Crystal; Space group; Case; Method; Result
cubic ZrTi2Nb; Fm-3m, No. 225; -; r²SCAN; "shear elastic modulus 8 GPa; Young's modulus 24 GPa"
FeRhAl2; P4/mmm; (102) surface; r²SCAN; surface energy γ 2.1 J m-2
tetragonal CaMo; P4/nmm, No. 129; -; r²SCAN; formation energy from the elements 0.3 eV per atom
monoclinic IrSb3O6; C2/c, No. 15; no spin; r2SCAN+rVV10; calculated energy band gap 0.0 eV
orthorhombic TiFeSi; Pnma, No. 62; -; GGA-PBEsol; calculated energy band gap 0.0 eV
tetragonal BaRuO4; I41/amd, No. 141; -; r²SCAN; "energy gain ΔE of the spin-spiral (SS) state vs. the lowest collinear state 1.6 meV per magnetic atom; spin-spiral rotation angle per unit length 311 ° per nm; pitch length of the magnetic spiral 12 Å; spin-spiral turn angle between the closest neighbors that turn, measured from collinear alignment 61 deg"
monoclinic HgSc2SiO6; C2/c, No. 15; -; r2SCAN+rVV10; formation energy from the elements -2.9 eV per atom
rhombohedral CuCoCr2Te6; R3m, No. 160; -; r2SCAN+rVV10; volume 24 A^3/atom